## C10H10Br4 (P2_1/c), at 6 GPa
HSE06+D3(BJ) results
calculated lowest direct band-gap energy E_dir: 3.633 eV